Relaxed structures from a DFT study of a neutral Y atom on Ga's site in H-covered GaN(0001)

They can include metastable forms and reference structures, such as a clean host or a free molecule. Learned potentials proposed many of the starting structures, and made any amorphous part.

A slab (B3F9Ga59H18N60Y), relaxed in r2SCAN+rVV10 with the first 45 atoms held:
150
Lattice="11.0051 0 0 -5.5026 9.5307 0 0 0 27.5" pbc="T T F"
F 0.544 0.077 6
F 2.546 1.078 6
F 7.915 2.021 6
F 6.047 3.254 6
F 8.049 4.255 6
F 2.412 5.198 6
F 0.545 6.431 6
F 2.546 7.432 6
F -3.091 8.375 6
B 1.834 0 6.457
B 7.337 3.177 6.457
B 1.834 6.354 6.457
H 7.337 0 6.987
H -0.917 1.588 6.987
H 4.586 1.588 6.987
H 1.834 3.177 6.987
H -0.917 4.765 6.987
H 4.585 4.765 6.987
H -3.668 6.354 6.987
H -0.917 7.942 6.987
H 4.585 7.942 6.987
N 1.834 0 7.997
N 7.337 0 7.997
N -0.917 1.588 7.997
N 4.586 1.588 7.997
N 1.834 3.177 7.997
N 7.337 3.177 7.997
N -0.917 4.765 7.997
N 4.585 4.765 7.997
N -3.668 6.354 7.997
N 1.834 6.354 7.997
N -0.917 7.942 7.997
N 4.585 7.942 7.997
Ga 3.668 0 8.635
Ga 9.171 0 8.635
Ga 0.917 1.588 8.635
Ga 6.42 1.588 8.635
Ga -1.834 3.177 8.635
Ga 3.668 3.177 8.635
Ga 0.917 4.765 8.635
Ga 6.42 4.765 8.635
Ga -1.834 6.354 8.635
Ga 3.668 6.354 8.635
Ga -4.585 7.942 8.635
Ga 0.917 7.942 8.635
N 3.676 0.001 10.577
N 9.172 0 10.57
N 0.914 1.594 10.578
N 6.415 1.585 10.579
N -1.829 3.177 10.577
N 3.669 3.177 10.57
N 0.915 4.759 10.578
N 6.414 4.769 10.579
N -1.833 6.354 10.57
N 3.676 6.353 10.577
N 0.913 7.947 10.578
N 6.416 7.937 10.578
Ga 1.836 0 11.214
Ga 7.334 0.001 11.224
Ga -0.916 1.592 11.229
Ga 4.585 1.588 11.234
Ga 1.835 3.177 11.23
Ga 7.337 3.177 11.217
Ga -0.916 4.762 11.229
Ga 4.584 4.766 11.234
Ga 1.836 6.353 11.213
Ga 7.334 6.352 11.224
Ga -0.918 7.945 11.229
Ga 4.585 7.939 11.229
N 1.838 0 13.162
N 7.337 0.003 13.161
N -0.918 1.591 13.169
N 4.582 1.59 13.177
N 1.84 3.177 13.169
N 7.338 3.177 13.167
N -0.918 4.763 13.169
N 4.581 4.764 13.177
N 1.838 6.354 13.162
N 7.337 6.351 13.161
N -0.92 7.943 13.17
N 4.583 7.941 13.17
Ga 3.668 0.001 13.827
Ga 9.167 0.002 13.807
Ga 0.92 1.59 13.808
Ga 6.419 1.587 13.814
Ga -1.835 3.177 13.823
Ga 3.667 3.177 13.835
Ga 0.921 4.764 13.808
Ga 6.419 4.767 13.814
Ga -1.838 6.352 13.807
Ga 3.668 6.353 13.827
Ga -4.582 7.94 13.803
Ga 0.921 7.944 13.803
N 9.164 0.005 15.742
N 0.92 1.59 15.745
N 0.92 4.764 15.745
N -1.841 6.349 15.742
N -4.58 7.935 15.739
N 0.922 7.95 15.739
N 6.418 1.583 15.753
N -1.832 3.177 15.782
N 3.667 3.177 15.778
N 6.418 4.771 15.753
N 3.671 6.358 15.784
N -1.832 9.527 15.784
Ga 7.338 0 16.436
Ga -0.901 1.563 16.39
Ga 4.599 1.606 16.428
Ga 7.306 3.177 16.386
Ga 4.599 4.748 16.428
Ga -0.902 4.791 16.39
Ga -3.667 6.354 16.436
Ga 1.807 6.357 16.384
Ga -0.898 7.908 16.382
Ga 4.604 7.977 16.382
Ga -3.696 9.528 16.384
Ga 1.829 3.177 16.456
N 1.747 3.177 18.346
N 7.311 3.177 18.339
N -3.65 6.37 18.35
N 1.812 6.364 18.339
N -0.893 7.88 18.337
N 4.61 8.004 18.337
N -3.69 9.521 18.338
N 1.852 9.514 18.35
N 4.636 1.516 18.378
N 10.081 1.562 18.355
N -0.924 4.792 18.354
N 4.636 4.837 18.378
Ga 9.167 3.177 18.621
Ga 3.671 6.413 18.613
Ga -1.831 9.471 18.613
Ga 9.149 0 19.118
Ga 6.467 1.54 19.094
Ga 0.898 1.593 19.079
Ga 0.898 4.761 19.079
Ga 6.467 4.814 19.094
Ga -1.856 6.353 19.118
Ga -4.574 7.925 19.105
Ga 0.928 7.959 19.105
Y 3.65 3.177 19.569
H 1.019 1.574 20.63
H 6.402 1.664 20.641
H 6.403 4.689 20.641
H 1.015 4.781 20.63
H 9.176 0.001 20.664
H -1.828 6.353 20.664
H 0.907 7.944 20.651
H 6.41 7.941 20.651
H 3.634 3.187 21.578

A slab (B3F9Ga59H18N60Y), relaxed in r2SCAN+rVV10 with the first 45 atoms held:
150
Lattice="11.0051 0 0 -5.5026 9.5307 0 0 0 27.5" pbc="T T F"
F 0.544 0.077 6
F 2.546 1.078 6
F 7.915 2.021 6
F 6.047 3.254 6
F 8.049 4.255 6
F 2.412 5.198 6
F 0.545 6.431 6
F 2.546 7.432 6
F -3.091 8.375 6
B 1.834 0 6.457
B 7.337 3.177 6.457
B 1.834 6.354 6.457
H 7.337 0 6.987
H -0.917 1.588 6.987
H 4.586 1.588 6.987
H 1.834 3.177 6.987
H -0.917 4.765 6.987
H 4.585 4.765 6.987
H -3.668 6.354 6.987
H -0.917 7.942 6.987
H 4.585 7.942 6.987
N 1.834 0 7.997
N 7.337 0 7.997
N -0.917 1.588 7.997
N 4.586 1.588 7.997
N 1.834 3.177 7.997
N 7.337 3.177 7.997
N -0.917 4.765 7.997
N 4.585 4.765 7.997
N -3.668 6.354 7.997
N 1.834 6.354 7.997
N -0.917 7.942 7.997
N 4.585 7.942 7.997
Ga 3.668 0 8.635
Ga 9.171 0 8.635
Ga 0.917 1.588 8.635
Ga 6.42 1.588 8.635
Ga -1.834 3.177 8.635
Ga 3.668 3.177 8.635
Ga 0.917 4.765 8.635
Ga 6.42 4.765 8.635
Ga -1.834 6.354 8.635
Ga 3.668 6.354 8.635
Ga -4.585 7.942 8.635
Ga 0.917 7.942 8.635
N 3.675 0 10.575
N 9.173 0 10.572
N 0.912 1.595 10.577
N 6.418 1.584 10.577
N -1.828 3.177 10.578
N 3.668 3.178 10.569
N 0.913 4.761 10.58
N 6.415 4.769 10.58
N -1.834 6.352 10.569
N 3.675 6.354 10.578
N 0.915 7.947 10.577
N 6.415 7.936 10.577
Ga 1.834 0 11.21
Ga 7.335 0 11.227
Ga -0.917 1.592 11.232
Ga 4.586 1.587 11.226
Ga 1.833 3.177 11.227
Ga 7.338 3.176 11.216
Ga -0.918 4.763 11.232
Ga 4.584 4.768 11.232
Ga 1.836 6.354 11.216
Ga 7.335 6.354 11.227
Ga -0.917 7.944 11.226
Ga 4.586 7.939 11.232
N 1.834 0 13.153
N 7.338 0 13.166
N -0.919 1.591 13.176
N 4.585 1.59 13.162
N 1.836 3.177 13.166
N 7.34 3.176 13.167
N -0.92 4.764 13.176
N 4.582 4.767 13.176
N -3.667 6.354 13.166
N 1.838 6.355 13.167
N -0.918 7.941 13.162
N 4.584 7.94 13.176
Ga 3.667 0 13.811
Ga 9.169 0 13.812
Ga 0.923 1.585 13.812
Ga 6.417 1.586 13.812
Ga 3.667 3.172 13.816
Ga 9.169 3.177 13.83
Ga 0.919 4.765 13.807
Ga 6.422 4.766 13.807
Ga -1.835 6.359 13.816
Ga 3.667 6.354 13.83
Ga -4.579 7.946 13.812
Ga 0.914 7.944 13.811
N 3.668 0 15.741
N 0.927 1.588 15.749
N 6.415 1.581 15.749
N 0.917 4.767 15.75
N 6.419 4.764 15.75
N -4.576 7.943 15.749
N 0.912 7.95 15.749
N 9.172 0 15.753
N -1.834 3.177 15.798
N 3.664 3.168 15.752
N -1.839 6.362 15.752
N 3.668 6.354 15.798
Ga 1.851 0 16.424
Ga 7.337 0 16.419
Ga -0.891 1.561 16.39
Ga 4.578 1.574 16.423
Ga 1.834 3.177 16.42
Ga 7.299 3.168 16.39
Ga 4.597 4.729 16.39
Ga -0.905 4.802 16.39
Ga -3.669 6.353 16.419
Ga 1.797 6.362 16.391
Ga -0.925 7.957 16.422
Ga 4.612 7.97 16.39
N 1.797 0 18.329
N 7.35 0 18.336
N 4.604 1.62 18.328
N 1.827 3.188 18.336
N 7.33 6.342 18.336
N -0.898 7.91 18.327
N 10.095 1.57 18.366
N 7.317 3.18 18.366
N 4.598 4.75 18.366
N -0.904 4.781 18.366
N 1.814 6.351 18.366
N 4.593 7.961 18.366
Ga -1.834 3.177 18.625
Ga 3.669 6.354 18.625
Ga 0.928 1.598 19.048
Ga 6.422 1.574 19.048
Ga 3.655 3.171 19.047
Ga -1.848 6.359 19.047
Ga -4.574 7.933 19.048
Ga 0.919 7.957 19.047
Ga 9.142 0 19.107
Ga 0.932 4.74 19.108
Ga 6.434 4.79 19.108
Y -1.833 9.529 19.494
H 1.09 1.529 20.611
H 6.281 1.468 20.61
H 3.634 2.996 20.61
H -1.869 6.538 20.609
H -4.412 8.002 20.611
H 0.775 8.065 20.609
H 9.169 0 20.659
H 0.918 4.764 20.66
H 6.421 4.767 20.66

A slab (B3F9Ga59H18N60Y), relaxed in r2SCAN+rVV10 with the first 45 atoms held:
150
Lattice="11.0051 0 0 -5.5026 9.5307 0 0 0 27.5" pbc="T T F"
F 0.544 0.077 6
F 2.546 1.078 6
F 7.915 2.021 6
F 6.047 3.254 6
F 8.049 4.255 6
F 2.412 5.198 6
F 0.545 6.431 6
F 2.546 7.432 6
F -3.091 8.375 6
B 1.834 0 6.457
B 7.337 3.177 6.457
B 1.834 6.354 6.457
H 7.337 0 6.987
H -0.917 1.588 6.987
H 4.586 1.588 6.987
H 1.834 3.177 6.987
H -0.917 4.765 6.987
H 4.585 4.765 6.987
H -3.668 6.354 6.987
H -0.917 7.942 6.987
H 4.585 7.942 6.987
N 1.834 0 7.997
N 7.337 0 7.997
N -0.917 1.588 7.997
N 4.586 1.588 7.997
N 1.834 3.177 7.997
N 7.337 3.177 7.997
N -0.917 4.765 7.997
N 4.585 4.765 7.997
N -3.668 6.354 7.997
N 1.834 6.354 7.997
N -0.917 7.942 7.997
N 4.585 7.942 7.997
Ga 3.668 0 8.635
Ga 9.171 0 8.635
Ga 0.917 1.588 8.635
Ga 6.42 1.588 8.635
Ga -1.834 3.177 8.635
Ga 3.668 3.177 8.635
Ga 0.917 4.765 8.635
Ga 6.42 4.765 8.635
Ga -1.834 6.354 8.635
Ga 3.668 6.354 8.635
Ga -4.585 7.942 8.635
Ga 0.917 7.942 8.635
N 3.676 0.002 10.582
N 9.174 0 10.568
N 0.911 1.591 10.575
N 6.415 1.582 10.583
N -1.824 3.176 10.576
N 3.669 3.175 10.574
N 0.912 4.763 10.576
N 6.417 4.773 10.574
N -1.834 6.354 10.569
N 3.672 6.357 10.576
N 0.912 7.944 10.575
N 6.416 7.937 10.577
Ga 1.833 0 11.215
Ga -0.916 1.59 11.234
Ga 4.586 1.586 11.248
Ga 1.825 3.176 11.221
Ga 7.342 3.181 11.206
Ga -0.917 4.764 11.231
Ga 4.586 4.773 11.223
Ga -3.669 6.355 11.228
Ga 1.834 6.354 11.218
Ga -0.916 7.943 11.231
Ga 4.587 7.941 11.231
Ga 1.836 9.524 11.221
N 7.35 3.187 13.15
N 4.585 1.59 13.207
N 10.087 1.586 13.179
N 1.816 3.176 13.154
N -0.92 4.766 13.171
N 4.587 4.781 13.159
N -3.666 6.355 13.168
N 1.833 6.353 13.17
N -0.917 7.936 13.17
N 4.586 7.941 13.171
N -3.674 9.529 13.161
N 1.845 9.513 13.154
Ga 0.922 1.585 13.822
Ga 6.459 1.584 13.788
Ga -1.828 3.177 13.823
Ga 3.644 3.207 13.793
Ga 0.914 4.765 13.815
Ga 6.421 4.765 13.802
Ga -1.838 6.351 13.821
Ga 3.663 6.36 13.824
Ga 0.914 7.944 13.822
Ga 6.42 7.939 13.817
Ga -1.848 9.51 13.828
Ga 3.669 9.526 13.82
N 6.612 1.576 15.691
N 3.561 3.336 15.695
N 6.414 4.756 15.747
N 0.934 1.584 15.77
N -1.793 3.181 15.785
N 0.891 4.784 15.757
N -1.853 6.328 15.761
N 3.651 6.391 15.785
N 6.407 7.914 15.758
N 0.905 7.954 15.77
N -1.902 9.415 15.761
N 3.698 9.517 15.76
Ga -0.892 1.557 16.403
Ga 7.366 3.186 16.38
Ga -0.91 4.79 16.411
Ga 4.579 4.796 16.38
Ga 7.329 6.341 16.443
Ga 1.793 6.359 16.404
Ga -0.93 7.886 16.426
Ga 4.604 7.96 16.411
Ga -3.711 9.491 16.426
Ga 1.794 3.212 16.452
Ga 1.884 9.514 16.451
Y 4.625 1.655 16.578
N 4.581 4.701 18.35
N 10.087 1.543 18.368
N 7.283 3.141 18.35
N 1.833 3.153 18.376
N -0.927 4.757 18.369
N 1.795 6.331 18.368
N 7.32 6.326 18.356
N -0.926 7.896 18.389
N 4.583 7.93 18.369
N -3.705 9.5 18.389
N 1.813 9.519 18.375
Ga 9.147 3.147 18.643
Ga 3.654 6.319 18.643
N 4.559 1.543 18.844
Ga -1.875 9.462 18.866
Ga 0.915 1.587 19.125
Ga 0.906 4.723 19.127
Ga 6.415 4.757 19.101
Ga -1.88 6.316 19.126
Ga 0.916 7.94 19.125
Ga 6.409 7.884 19.127
Ga 3.637 9.501 19.126
Ga 6.487 1.539 19.285
Ga 3.591 3.211 19.284
H 6.392 4.719 20.649
H 0.919 1.573 20.674
H 0.867 4.76 20.672
H -1.867 6.325 20.675
H 0.903 7.937 20.674
H 6.411 7.9 20.675
H 3.687 9.484 20.671
H 6.809 1.623 20.794
H 3.503 3.532 20.793

A slab (B3F9Ga59H18N60Y), relaxed in r2SCAN+rVV10 with the first 45 atoms held:
150
Lattice="11.0051 0 0 -5.5026 9.5307 0 0 0 27.5" pbc="T T F"
F 0.544 0.077 6
F 2.546 1.078 6
F 7.915 2.021 6
F 6.047 3.254 6
F 8.049 4.255 6
F 2.412 5.198 6
F 0.545 6.431 6
F 2.546 7.432 6
F -3.091 8.375 6
B 1.834 0 6.457
B 7.337 3.177 6.457
B 1.834 6.354 6.457
H 7.337 0 6.987
H -0.917 1.588 6.987
H 4.586 1.588 6.987
H 1.834 3.177 6.987
H -0.917 4.765 6.987
H 4.585 4.765 6.987
H -3.668 6.354 6.987
H -0.917 7.942 6.987
H 4.585 7.942 6.987
N 1.834 0 7.997
N 7.337 0 7.997
N -0.917 1.588 7.997
N 4.586 1.588 7.997
N 1.834 3.177 7.997
N 7.337 3.177 7.997
N -0.917 4.765 7.997
N 4.585 4.765 7.997
N -3.668 6.354 7.997
N 1.834 6.354 7.997
N -0.917 7.942 7.997
N 4.585 7.942 7.997
Ga 3.668 0 8.635
Ga 9.171 0 8.635
Ga 0.917 1.588 8.635
Ga 6.42 1.588 8.635
Ga -1.834 3.177 8.635
Ga 3.668 3.177 8.635
Ga 0.917 4.765 8.635
Ga 6.42 4.765 8.635
Ga -1.834 6.354 8.635
Ga 3.668 6.354 8.635
Ga -4.585 7.942 8.635
Ga 0.917 7.942 8.635
N 0.914 1.595 10.584
N 6.418 1.584 10.577
N -1.83 3.177 10.574
N 3.667 3.177 10.575
N 0.915 4.759 10.584
N 6.418 4.769 10.577
N -1.833 6.356 10.569
N 3.676 6.356 10.574
N 0.912 7.948 10.577
N 6.415 7.936 10.577
N -1.826 9.529 10.574
N 3.669 9.529 10.569
Ga 7.335 0 11.225
Ga 4.588 1.582 11.227
Ga 10.084 1.591 11.227
Ga 1.833 3.177 11.247
Ga 7.339 3.177 11.217
Ga -0.921 4.763 11.227
Ga 4.588 4.772 11.227
Ga 1.838 6.358 11.21
Ga 7.335 6.354 11.225
Ga -0.917 7.945 11.234
Ga 4.586 7.94 11.234
Ga -3.665 9.527 11.211
N 7.338 0 13.161
N 4.592 1.576 13.164
N 10.072 1.588 13.164
N 1.835 3.177 13.205
N 7.341 3.177 13.169
N -0.932 4.766 13.164
N 4.592 4.777 13.164
N -3.667 6.354 13.161
N 1.843 6.366 13.155
N -0.919 7.944 13.177
N 4.583 7.94 13.177
N -3.66 9.518 13.155
Ga 3.665 0.003 13.832
Ga 0.902 1.559 13.801
Ga 6.427 1.585 13.812
Ga -1.833 3.177 13.832
Ga 3.7 3.177 13.806
Ga 0.902 4.795 13.8
Ga 6.427 4.768 13.812
Ga -1.841 6.357 13.817
Ga 3.665 6.351 13.832
Ga 0.919 7.949 13.812
Ga 6.422 7.936 13.812
Ga 3.661 9.528 13.817
N 0.83 1.436 15.71
N 3.843 3.177 15.714
N 0.83 4.918 15.71
N 3.661 0.012 15.8
N 6.46 1.577 15.751
N -1.82 3.177 15.8
N 6.46 4.777 15.751
N 3.661 6.341 15.8
N -1.864 6.383 15.754
N 6.411 7.902 15.751
N 0.908 7.983 15.751
N 3.638 9.502 15.754
Ga 10.064 1.52 16.411
Ga 4.658 1.601 16.412
Ga 7.319 3.177 16.4
Ga -0.941 4.833 16.412
Ga 4.657 4.753 16.412
Ga 1.788 6.409 16.412
Ga -0.907 7.927 16.4
Ga 4.595 7.957 16.4
Ga -3.715 9.475 16.412
Ga 7.337 0 16.451
Ga -3.668 6.354 16.452
Y 1.833 3.177 16.606
N 1.807 0.009 18.385
N 7.337 0 18.359
N -0.894 1.569 18.384
N 4.592 1.617 18.385
N 7.313 3.177 18.359
N 4.592 4.736 18.385
N -0.894 4.784 18.384
N 1.807 6.344 18.385
N -3.668 6.354 18.359
N -0.904 7.921 18.359
N 4.598 7.963 18.359
Ga 3.669 0 18.643
Ga -1.833 3.177 18.643
Ga 3.669 6.353 18.644
N 1.835 3.177 18.801
Ga 6.442 1.566 19.126
Ga 6.442 4.788 19.126
Ga -1.864 6.361 19.124
Ga 6.429 7.912 19.125
Ga 0.926 7.972 19.125
Ga 3.639 9.523 19.124
Ga 0.897 1.552 19.296
Ga 3.711 3.177 19.296
Ga 0.897 4.801 19.296
H 6.453 1.587 20.672
H 6.453 4.767 20.672
H -1.851 6.38 20.67
H 6.405 7.913 20.671
H 0.903 7.971 20.671
H 3.652 9.503 20.67
H 0.739 1.279 20.809
H 4.027 3.176 20.808
H 0.739 5.074 20.809

A slab (B3F9Ga59H18N60Y), relaxed in r2SCAN+rVV10 with the first 45 atoms held:
150
Lattice="11.0051 0 0 -5.5026 9.5307 0 0 0 27.5" pbc="T T F"
F 0.544 0.077 6
F 2.546 1.078 6
F 7.915 2.021 6
F 6.047 3.254 6
F 8.049 4.255 6
F 2.412 5.198 6
F 0.545 6.431 6
F 2.546 7.432 6
F -3.091 8.375 6
B 1.834 0 6.457
B 7.337 3.177 6.457
B 1.834 6.354 6.457
H 7.337 0 6.987
H -0.917 1.588 6.987
H 4.586 1.588 6.987
H 1.834 3.177 6.987
H -0.917 4.765 6.987
H 4.585 4.765 6.987
H -3.668 6.354 6.987
H -0.917 7.942 6.987
H 4.585 7.942 6.987
N 1.834 0 7.997
N 7.337 0 7.997
N -0.917 1.588 7.997
N 4.586 1.588 7.997
N 1.834 3.177 7.997
N 7.337 3.177 7.997
N -0.917 4.765 7.997
N 4.585 4.765 7.997
N -3.668 6.354 7.997
N 1.834 6.354 7.997
N -0.917 7.942 7.997
N 4.585 7.942 7.997
Ga 3.668 0 8.635
Ga 9.171 0 8.635
Ga 0.917 1.588 8.635
Ga 6.42 1.588 8.635
Ga -1.834 3.177 8.635
Ga 3.668 3.177 8.635
Ga 0.917 4.765 8.635
Ga 6.42 4.765 8.635
Ga -1.834 6.354 8.635
Ga 3.668 6.354 8.635
Ga -4.585 7.942 8.635
Ga 0.917 7.942 8.635
N 9.172 0 10.569
N 0.9 1.577 10.568
N 6.436 1.58 10.569
N -1.828 3.177 10.583
N 3.669 3.177 10.613
N 0.9 4.777 10.568
N 6.436 4.774 10.569
N -1.833 6.354 10.569
N 3.668 6.374 10.568
N 0.913 7.947 10.583
N 6.416 7.937 10.583
N -1.834 9.511 10.568
Ga 1.836 0 11.223
Ga 4.612 1.541 11.206
Ga 10.078 1.588 11.24
Ga 1.779 3.177 11.201
Ga 7.338 3.177 11.223
Ga -0.927 4.766 11.24
Ga 4.612 4.813 11.206
Ga -3.663 6.361 11.235
Ga 1.836 6.354 11.223
Ga -0.914 7.935 11.24
Ga 4.589 7.95 11.24
Ga 1.84 9.523 11.236
N 4.696 1.393 13.113
N 1.606 3.177 13.103
N 4.696 4.961 13.113
N 1.846 0.015 13.181
N 10.041 1.581 13.184
N 7.324 3.177 13.182
N -0.964 4.773 13.184
N 1.846 6.339 13.181
N -3.637 6.389 13.176
N -0.903 7.9 13.184
N 4.6 7.984 13.184
N 1.865 9.495 13.176
Ga 9.168 0 13.843
Ga 6.465 1.541 13.826
Ga 0.857 1.574 13.826
Y 3.662 3.177 13.816
Ga 9.157 3.177 13.843
Ga 0.857 4.779 13.826
Ga 6.465 4.813 13.826
Ga -1.837 6.354 13.843
Ga 3.687 6.414 13.842
Ga 0.927 7.932 13.828
Ga -4.576 7.953 13.828
Ga -1.816 9.47 13.842
N 3.676 0.001 15.811
N 9.168 0 15.782
N 0.922 1.597 15.777
N 6.423 1.58 15.775
N -1.834 3.177 15.807
N 0.922 4.757 15.776
N 6.423 4.774 15.775
N -1.837 6.354 15.782
N 3.676 6.353 15.811
N -4.578 7.942 15.772
N 0.924 7.942 15.772
N 3.67 3.177 15.998
Ga 1.812 0.004 16.426
Ga -0.903 1.564 16.429
Ga 7.307 3.177 16.422
Ga -0.903 4.79 16.429
Ga 1.812 6.35 16.426
Ga -0.897 7.916 16.429
Ga 4.605 7.969 16.429
Ga 4.618 1.593 16.496
Ga 1.814 3.177 16.538
Ga 4.618 4.761 16.496
Ga -3.665 6.358 16.472
Ga 1.838 9.526 16.472
N 1.81 0.003 18.389
N 10.097 1.569 18.388
N 1.811 3.177 18.445
N 7.307 3.177 18.381
N -0.908 4.785 18.388
N -3.668 6.356 18.382
N 1.81 6.351 18.389
N -0.903 7.916 18.384
N 4.599 7.968 18.384
N 1.835 9.529 18.382
N 4.608 1.587 18.453
N 4.608 4.767 18.453
Ga 9.165 3.177 18.661
Ga 3.665 6.368 18.696
Ga -1.838 9.516 18.696
Ga 9.145 0.001 19.141
Ga -1.86 6.353 19.141
Ga -4.573 7.921 19.141
Ga 0.929 7.964 19.141
Ga 0.917 1.599 19.172
Ga 6.451 1.563 19.169
Ga 3.642 3.177 19.168
Ga 0.917 4.755 19.172
Ga 6.45 4.791 19.169
H 0.883 1.532 20.716
H 6.496 1.602 20.714
H 3.672 3.177 20.718
H 0.883 4.822 20.716
H 6.496 4.752 20.714
H -1.831 6.362 20.687
H 0.914 7.945 20.688
H 6.417 7.94 20.688
H 3.672 9.523 20.687

A slab (B3F9Ga59H18N60Y), relaxed in r2SCAN+rVV10 with the first 45 atoms held:
150
Lattice="11.0051 0 0 -5.5026 9.5307 0 0 0 27.5" pbc="T T F"
F 0.544 0.077 6
F 2.546 1.078 6
F 7.915 2.021 6
F 6.047 3.254 6
F 8.049 4.255 6
F 2.412 5.198 6
F 0.545 6.431 6
F 2.546 7.432 6
F -3.091 8.375 6
B 1.834 0 6.457
B 7.337 3.177 6.457
B 1.834 6.354 6.457
H 7.337 0 6.987
H -0.917 1.588 6.987
H 4.586 1.588 6.987
H 1.834 3.177 6.987
H -0.917 4.765 6.987
H 4.585 4.765 6.987
H -3.668 6.354 6.987
H -0.917 7.942 6.987
H 4.585 7.942 6.987
N 1.834 0 7.997
N 7.337 0 7.997
N -0.917 1.588 7.997
N 4.586 1.588 7.997
N 1.834 3.177 7.997
N 7.337 3.177 7.997
N -0.917 4.765 7.997
N 4.585 4.765 7.997
N -3.668 6.354 7.997
N 1.834 6.354 7.997
N -0.917 7.942 7.997
N 4.585 7.942 7.997
Ga 3.668 0 8.635
Ga 9.171 0 8.635
Ga 0.917 1.588 8.635
Ga 6.42 1.588 8.635
Ga -1.834 3.177 8.635
Ga 3.668 3.177 8.635
Ga 0.917 4.765 8.635
Ga 6.42 4.765 8.635
Ga -1.834 6.354 8.635
Ga 3.668 6.354 8.635
Ga -4.585 7.942 8.635
Ga 0.917 7.942 8.635
N 3.674 0 10.608
N 9.171 0 10.574
N 0.903 1.605 10.571
N 6.431 1.586 10.572
N -1.828 3.177 10.576
N 3.664 3.191 10.564
N 0.914 4.76 10.582
N 6.416 4.77 10.582
N -1.838 6.34 10.564
N 3.675 6.354 10.576
N 0.928 7.945 10.572
N 6.406 7.925 10.571
Ga 1.799 0 11.198
Ga 7.334 0 11.232
Ga 4.603 1.617 11.215
Ga 10.081 1.592 11.236
Ga 1.833 3.176 11.232
Ga 7.343 3.182 11.219
Ga -0.914 4.756 11.236
Ga 4.588 4.775 11.236
Ga 1.84 6.348 11.219
Ga -3.669 6.354 11.232
Ga -0.899 7.914 11.215
Ga 4.578 7.939 11.236
N 1.653 0 13.114
N 4.675 1.747 13.124
N -0.828 7.784 13.125
N 7.324 0 13.179
N 10.046 1.596 13.18
N 1.842 3.165 13.179
N 7.365 3.208 13.171
N -0.905 4.726 13.18
N 4.598 4.804 13.18
N 1.862 6.323 13.171
N -3.66 6.365 13.179
N 4.544 7.935 13.18
Ga 9.155 0 13.83
Ga 0.863 1.602 13.817
Ga 6.461 1.63 13.818
Ga 3.683 3.232 13.823
Ga 9.169 3.177 13.846
Ga 0.926 4.754 13.825
Ga 6.428 4.777 13.825
Ga -1.82 6.299 13.823
Ga 3.666 6.354 13.846
Ga 0.958 7.901 13.818
Ga 6.366 7.929 13.817
Y 3.666 0 13.962
N 9.161 0 15.771
N 0.919 1.589 15.768
N 6.421 1.587 15.768
N -1.834 3.177 15.804
N 3.667 3.177 15.771
N 0.923 4.757 15.768
N 6.425 4.774 15.768
N -1.836 6.354 15.771
N 3.668 6.354 15.804
N -4.584 7.941 15.768
N 0.919 7.943 15.768
N 3.669 0 16.205
Ga 10.094 1.565 16.425
Ga 7.314 3.184 16.425
Ga 4.604 4.749 16.425
Ga -0.899 4.782 16.425
Ga 1.811 6.347 16.425
Ga 4.592 7.966 16.425
Ga 1.729 0 16.524
Ga 7.332 0 16.473
Ga 4.639 1.68 16.523
Ga 1.836 3.173 16.473
Ga -3.666 6.358 16.473
Ga -0.863 7.851 16.523
N 7.328 0 18.384
N 10.096 1.568 18.379
N 1.838 3.169 18.384
N 7.315 3.18 18.38
N 4.6 4.748 18.38
N -0.903 4.782 18.38
N -3.664 6.361 18.384
N 1.813 6.35 18.38
N 4.594 7.963 18.379
N 1.765 0 18.462
Ga 3.669 0 18.526
N 4.621 1.649 18.461
N -0.882 7.882 18.461
Ga -1.834 3.177 18.662
Ga 3.669 6.354 18.662
Ga 9.143 0 19.135
Ga 0.932 4.741 19.136
Ga 6.434 4.79 19.136
Ga 0.915 1.622 19.18
Ga 6.45 1.573 19.18
Ga 3.641 3.195 19.179
Ga -1.862 6.335 19.179
Ga 6.418 7.909 19.18
Ga 0.947 7.957 19.18
H 9.187 0 20.68
H 6.52 1.601 20.724
H 0.856 1.668 20.724
H 3.63 3.269 20.723
H 0.91 4.779 20.681
H 6.412 4.752 20.681
H -1.873 6.261 20.723
H 1.017 7.929 20.724
H 6.359 7.862 20.724
